Simulation summary

Task: estimate the r2SCAN meta-GGA result for Zr2TaTe6 [C2/m, No. 12].
Answer: magnetic moment 0.00 μB/atom

Task: estimate the r2SCAN+rVV10 result for Fe(C4H8O2)Cl2·2H2O [P2_1/c, No. 14].
Answer: magnetic moment 0.00 μB/atom

Task: estimate the HSE06 hybrid DFT result for Na2MnGeS4 [I-4, No. 82].
Answer: magnetic moment 0.00 μB/atom

Q: What does r2SCAN meta-GGA give for PdBe5 [F-43m, No. 216]?
A: The magnetic moment is 0.00 μB/atom.

Q: What does r2SCAN meta-GGA give for ThCr4Al8 [I4/mmm]?
A: The magnetic moment is 0.00 μB/atom.

Q: What does r2SCAN meta-GGA give for Zr2CuSi [P2_1/m, No. 11]?
A: The magnetic moment is 0.10 μB/atom.

Q: What does r2SCAN meta-GGA give for Be2SiC2 [P-4m2]?
A: The magnetic moment is 0.00 μB/atom.

Task: estimate the r2SCAN+rVV10 result for AgTa2F12 [P-1, No. 2] (remark: the magnetic order is undecided).
Answer: magnetic moment 0.07 μB/atom

Q: What does r2SCAN meta-GGA give for cubic perovskite SrCrO3 [Pm-3m]?
A: The magnetic moment is 0.00 μB/atom.

Task: estimate the r2SCAN meta-GGA result for Rh2Al5 [P6_3/mmc, No. 194].
Answer: magnetic moment 0.00 μB/atom

Q: What does r2SCAN meta-GGA give for Mn5Co3 [Cmmm, No. 65]?
A: The magnetic moment is 1.75 μB/atom.

Task: estimate the r2SCAN meta-GGA result for CsK2Ag3As2 [R-3m, No. 166].
Answer: magnetic moment 0.00 μB/atom